DFT results

Calculations on antimony at the germanium position (SbGe) in Ge3Si3N8 (space group No. 174) (1-in-6 replacement) with r²SCAN+rVV10 (remark: doubtful) yield a net spin moment of the cell of 1 μB.